gas-phase dissociative electron attachment e⁻ + WF5(NHMe) → WF5⁻ + NHMe by B2GP-PLYP-D3(BJ)//ωB97X-D3(BJ) (remark: not checked against measurements) => reaction threshold energy from thermochemistry at 0 K 1.16 eV
the reaction CH4* → CH3* + H* on Si/Ti-terminated C54-TiSi2(131) (axes a < b < c) by optB88-vdW//rev-vdW-DF2 (remark: not checked against measurements) => ΔrE for separately adsorbed species 0.35 eV
gaseous Ga(O2CH), name: (formato)gallium by ωB97M-V//ωB97X-D3(BJ) (remark: not checked against measurements) => ionisation energy (vertical) 9.58 eV, IP_ad 9.36 eV, electron affinity (adiabatic, anion rearranged) 0.05 eV, E(neutral) − E(anion) at the rearranged anion geometry 0.63 eV
a-InGaZnO (In:Ga:Zn = 1:2:1), Ga atom (bonded to 5 O at 1.84 to 2.06 Å), no defects, quench #2 by HSE06 on r²SCAN geometries (remark: such values missed their lab check; a learned potential made the glass; the sign means little, as η is near 1) => C_Q (e²qQ/h) of ⁷¹Ga -13.6 MHz
the gas-phase dissociative ionization e⁻ + ScCl2I → ScClI + Cl⁺ + 2 e⁻ by B2GP-PLYP-D3(BJ)//ωB97X-D3(BJ) (remark: not checked against measurements) => reaction threshold energy from thermochemistry at 0 K 18.11 eV
graphite(0001), one impact of a neutral 66 eV Ar atom, incident along the normal, on a line that passes 0.70 Å from C at the top and 0.72 Å from C at the top, slab at 0 K, at the moment of the greatest force on the projectile by DFT-r2SCAN (remark: not checked against measurements; one trajectory, not a mean) => system potential energy measured from that of the unperturbed target and the free projectile 26.71 eV
Si–O bond-breaking reaction of water with SiF3-OSiH3 (a cluster mimicking SiO2) promoted by F⁻(aq), 3 additional explicit water molecules, 1 M etchant, associative mechanism by DLPNO-CCSD(T)/CBS//B3LYP-D4 plus ωB97M-V/SMD solvation (remark: this method missed its lab check) => ΔG of the reactant complex vs. separated reactants (25 °C) 35.2 kJ/mol, ΔG(INT1, adduct) at 25 °C relative to separated reactants -28.9 kJ/mol, G(TS2) − ΣG(isolated reactants) for the Si–O bond-forming step at 25 °C -13.6 kJ/mol, G_rel of intermediate 2 (adduct, 25 °C, reference: reactants at infinite separation) -25.2 kJ/mol, Gibbs free energy change for forming the third intermediate (adduct) from the isolated reactants at 25 °C 18.0 kJ/mol, ΔG‡ of TS4 measured from the separated reactants at 25 °C (Si–F scission and H transfer) 35.3 kJ/mol
SiH2Cl2 on 4H-SiC(0001) terminated by one OH group per surface Si atom, 1.02 intact molecules per nm² by rev-vdW-DF2//r²SCAN+rVV10 (remark: not checked against measurements; an idealized termination) => adsorption energy, defined as E(adsorbate/surface) − E(surface) − E(free adsorbate) -0.28 eV
SiCl3F* → SiCl2F* + Cl* on Co/Si-terminated CoSi(100) by rev-vdW-DF2 (remark: this method missed its lab check; DFT didn't follow the whole path) => activation barrier relative to the adsorbed reactant 0.31 eV, transition-state energy referenced to the vapor-phase reactant -0.28 eV
C2H5* → C2H4* + H* on Ru(0001) by rev-vdW-DF2 => transition-state C–H bond length for the bond being broken 1.49 Å, ν_imag of the transition state (magnitude, slab frozen) 889 1/cm, net adsorbate charge at the transition state from Bader analysis -0.25 e, zero-point energy correction to the forward activation energy -0.14 eV
electron-impact fragmentation of NbCl2 gas into the cation NbCl⁺ and the atomic anion Cl⁻ by r²SCAN-D4//ωB97X-D3(BJ) (remark: not checked against measurements) => reaction threshold energy from thermochemistry at 0 K 8.73 eV
gaseous PCl2(NEtMe)⁻, doublet, anion of: dichloro(ethylmethylamino)phosphine by ωB97X-D3(BJ) => shortest centre–ligand P–Cl bond distance 2.368 Å, largest P–Cl separation between centre and ligand 2.530 Å, d(P–N) 1.677 Å, Cl–P–Cl angle 163 deg, smallest Cl–P–N valence angle 93 deg, maximum Cl-P-N angle 94 deg
gas-phase reaction SnFCl3 → SnFCl2 + Cl by a collision-limit estimate on ωB97M-V//PBE0-D3(BJ) (remark: not checked against measurements) => maximum possible log10 k∞ at 200 °C, k∞ in s⁻¹ -21.1, maximum possible log10 k∞ at 300 °C, k∞ in s⁻¹ -14.4, maximum possible log10 k∞ at 400 °C, k∞ in s⁻¹ -9.6
free-standing cubic (P-43m) ZrO2(111) slab with 5 cation layers, after adsorption of 2 H2O per 45 Å² on each of the two surfaces by one-shot HSE06 on r²SCAN+rVV10 orbitals and geometries (remark: the same calculation in r2SCAN+rVV10 missed its lab check; the film left that phase as it relaxed, and what it became depends on the search; the bare film was held to its symmetry) => energy of adsorption on the initially bare film, per H2O (negative when energetically favoured) -1.242 eV
Si2H6(a) + Br(a) → SiH3SiH2(a) + HBr(a) on tetragonal MoSi2(112) (Si-terminated) by harmonic transition-state theory on rev-vdW-DF2 (remark: this method missed its lab check on barriers; a lower path, on which other bonds change too, may exist) => log10(kf/s⁻¹) at 200 °C, per site at unit coverages -0.1, log10(kf/s⁻¹) at 300 °C, per site at unit coverages 2.0, log10(kf/s⁻¹) at 400 °C, per site at unit coverages 3.6, log10 of the backward rate constant in site⁻¹ s⁻¹ at 300 °C and unit coverages 7.3
15.5 O atoms per nm² between two CsCl-type NiAl(110) crystals, bottom-up layer sequence, 0° between close-packed rows by r²SCAN + Landauer transport (remark: this method missed its lab check on sharp joins of pure metals; an idealized interface; a lower structure may exist) => resistance-area product 9.15 fΩ m², mean electron reflectance 90.4 %, area-normalized Landauer conductance 0.09878 ×10¹⁵ S/m²
intermediate minimum on the reaction profile for B–O scission by HF2⁻ in the water-solvated B2O3 model cluster B(OH)2-OB(OH)2, 3 further explicit waters, etchant at 1 mol/L, associative path; at this point: adduct by B3LYP-D4/C-PCM => interatomic distance r(B-O) for the bond to the departing group 1.464 Å, length of the new B-F bond 1.478 Å, angle between the newly bound group and the leaving group at the reaction center 108 deg
Ti in P63/mmc, interstitial H at the I2 stacking fault on (0001) by RPBE on r²SCAN geometries (remark: not checked against measurements) => ΔE_seg, most favourable site in the fault, negative values favouring segregation -0.244 eV
dissociative electron attachment to gas-phase Sb(NH2) giving NH2⁻ and Sb by B2GP-PLYP-D3(BJ)//ωB97X-D3(BJ) (remark: not checked against measurements; a ground state's spin is unsure) => reaction threshold energy from thermochemistry at 0 K 1.68 eV
monoclinic HfO2 in P21/c, Ni on Hf's site, charge +1, spin 1/2, about C1 symmetry, nucleus: O with 1 Ni at 1.87 Å and 3 Hf at 2.18 to 2.31 Å, 3.82 Å from the atom with the most spin by DD-PBE0 on HSE06 geometries (remark: a lower, rearranged state exists; the ground state is unsure) => Fermi contact hyperfine coupling a_iso of ¹⁷O 5.22 MHz, axial component of the ¹⁷O hyperfine tensor, (A∥ − A_iso)/2 2.39 MHz, quadrupolar coupling constant χ of oxygen-17 -7.71 MHz, spin density integrated over the atom's Voronoi cell -0.014 electrons
Co in P6_3/mmc, brittle cleavage along a (0001) sheet of Be solutes occupying Co lattice sites, beryllium sheet concentration 4.78/nm², equivalent to 1 in every 4 primitive planar cells, neutral supercell, split at an interlayer distance of 1.98 Å by r²SCAN+rVV10 on rescaled PBEsol geometries (remark: not checked against measurements) => change in the work of rigid separation from the pure host value, per beryllium atom -0.25 eV, critical cleavage stress σc for rigid separation, estimated at the PBEsol peak-stress opening 35.4 GPa, relative change in maximum cleavage stress compared with the pristine crystal, estimated at the PBEsol peak-stress separation -4.0 %
Pt(001)/P4mm-KNbO3(001)/Pt(001) junction in short circuit, 17 cation planes thick, ending in KO, fcc Pt strained to fit the film, abrupt single-domain model by spin-polarized r²SCAN+rVV10 on geometries relaxed without spin (remark: the same calculation in r2SCAN+rVV10 missed its lab check; includes any change in the interface's bonding) => change in the interfacial barrier EC − EF on ferroelectric switching (P away from minus toward the electrode) 0.87 eV
C replacing Si at the coincidence interface between Si-terminated CoSi2(111) and Si-terminated 3C-SiC(111), 1 solute per 1.10 nm², 9:13 surface unit cell match, twist angle 13.9°, SiC strain 1.5% and 1.5% by DFT-r2SCAN (remark: not checked against measurements; an idealized interface, with no sites tried inside the SiC) => E_seg,FS (substitutional site in bulk CoSi2, solute on the CoSi2 fracture surface, negative if favourable) -0.85 eV
carbon on oxygen's site in a stack of monoclinic ZrO2(010) sandwiched between TiN(001) electrodes with 5.5 more oxygen atoms per nm², site coordinated to 1 Ti and 2 Zr, 0.8 Å from the electrode's surface plane at interface 1, 9.2×10¹³ cm⁻² by DFT-r2SCAN (remark: one site in one model; the defect moves or rebonds away from this site; includes another atom's leaving its site) => Bader electrons gained by the electrode from the defect 0.79, shortest bond length of the C atom, to N 1.34 Å, Bader charge of the C atom -0.36 e
Mo at the Σ11 STGB (boundary plane (113), tilt axis [1-10]) in fcc Cu, substitutional solute on the Cu site, 4.72 atoms nm⁻² by DFT-PBEsol (remark: the functionals differ on the solute's moment) => magnetic moment at the Mo solute site 0.00 Bohr magnetons
gaseous MoCl2(NMe2), name: dichloro(dimethylamido)molybdenum by r²SCAN-D4//ωB97X-D3(BJ) (remark: not checked against measurements) => ionisation energy (vertical) 7.83 eV, IP_ad 7.45 eV, VEA 0.70 eV, EA (adiabatic) 1.21 eV, vertical photodetachment energy of the anion 2.01 eV
CH3CHCHC* → CH3CCHC* + H* on Rh(111) by harmonic transition-state theory on optB88-vdW//rev-vdW-DF2 (remark: the same calculation in rev-vdW-DF2 missed its lab check on barriers) => log10 of the forward rate constant in s⁻¹ at 200 °C 7.4, log10 of the forward rate constant in s⁻¹ at 300 °C 8.5, log10 of the forward rate constant in s⁻¹ at 400 °C 9.2, log10 of the backward rate constant in site⁻¹ s⁻¹ at 300 °C and unit coverages 8.0
N on O's site in amorphous In-Ga-Zn oxide (In:Ga:Zn = 1:4:1), at an O site originally bonded to Ga at 1.82 Å, Ga at 2.03 Å, Ga at 2.18 Å, In at 2.34 Å by DFT-r2SCAN (remark: a learned potential made the glass; not checked against measurements, and a related check on crystals missed; a single hole may be bound too weakly; one site in one model) => correlation energy U 0.16 eV
gaseous Ru(allyl)I, name: (allyl)iodoruthenium by binary-encounter-Bethe (BEB) theory on Hartree-Fock orbitals with an ωB97M-V threshold (remark: not checked against measurements; Hartree-Fock's electronic state may differ from DFT's) => electron-impact total ionization cross section (TICS) at 10 eV 0.796 Å², electron-impact total ionization cross section (TICS) at 12 eV 2.28 Å², electron-impact total ionization cross section (TICS) at 15 eV 4.79 Å², electron-impact total ionization cross section (TICS) at 20 eV 8.56 Å², electron-impact total ionization cross section (TICS) at 30 eV 13.5 Å², electron-impact total ionization cross section (TICS) at 50 eV 17.1 Å²
one added water molecule (whole or as two hydroxyls) in amorphous Ga-Zn oxide (Ga:Zn = 2:1), at a site beside a void where it rests at charge 0 as two hydroxyls, with O bonded to Ga at 1.87 Å, Zn at 2.12 Å, and O bonded to Ga at 1.92 Å, Zn at 2.05 Å, Zn at 2.16 Å by HISS (remark: a learned potential made the glass; not checked against measurements, and a related check on crystals missed; one site in one model; includes a lasting rearrangement of the glass) => energy of the dissociated state (two OH groups) relative to the molecular state -0.33 eV
gaseous ZnCpCl, name: chloro(cyclopentadienyl)zinc by r²SCAN-D4//ωB97X-D3(BJ) (remark: not checked against measurements) => ionisation energy (vertical) 8.84 eV, adiabatic IP (cation undergoes rearrangement) 8.37 eV, electron affinity (adiabatic, anion rearranged) 0.78 eV, E(neutral) − E(anion) at the rearranged anion geometry 2.45 eV
amorphous Al2O3 with a surface OH density of 7.2 nm⁻², band of the umbrella of CH3 bonded to Si (3 modes per cell) at the reacting site after the step O-H* + SiMe3(NMe2) → O-SiMe3* + HNMe2, in-plane cell area of 1.1 nm² by rev-vdW-DF2 (remark: not checked against measurements; one small patch, and a learned potential made the glass; the product may have lower forms) => IIR per cell (E ⊥ surface) 31 km/mol